Crystal  Theory  Molar reaction entropy ΔrS at T = 298 K and p = 1 bar [J/(mol K)]  Reaction zero-point energy change ΔE_ZPE [kJ mol⁻¹]
gas-phase ligand-exchange reaction MoO2Cl2 + Al(CH3)3 → MoO2(CH3)Cl + Al(CH3)2Cl  ωB97X-D3(BJ)  11.1  1.9